Calculated properties

At the PBEsol with Hubbard-I f levels level, lithium europium titanium oxide (LiEuTi2O6) (R3) shows a theoretical gap in the Hubbard-I limit, where it is zero or a 4f level sets it of 3.3 eV. At the PBEsol with Hubbard-I f levels level, K4Li2Pr4Bi5 intermetallic (P-3m1) shows a theoretical gap in the Hubbard-I limit, where it is zero or a 4f level sets it of 0.0 eV. According to PBEsol with Hubbard-I f levels, Cs2KCeI6 (Fm-3m) has a theoretical gap in the Hubbard-I limit, where it is zero or a 4f level sets it of 3.6 eV. At the PBEsol with Hubbard-I f levels level, EuAc3O4S2 (P3m1) shows a theoretical gap in the Hubbard-I limit, where it is zero or a 4f level sets it of 2.4 eV. At the PBEsol with Hubbard-I f levels level, samarium silver germanide (SmAg2Ge2) (I4/mmm) shows a theoretical gap in the Hubbard-I limit, where it is zero or a 4f level sets it of 0.0 eV. According to PBEsol with Hubbard-I f levels, PbFCl-type europium oxychloride has a theoretical gap in the Hubbard-I limit, where it is zero or a 4f level sets it of 3.1 eV. At the PBEsol with Hubbard-I f levels level, EuZr(BO3)2 (R-3c) shows a theoretical gap in the Hubbard-I limit, where it is zero or a 4f level sets it of 3.2 eV. At the PBEsol with Hubbard-I f levels level, La13Sm3Mg4Cu4 (R3m) shows a theoretical gap in the Hubbard-I limit, where it is zero or a 4f level sets it of 0.0 eV.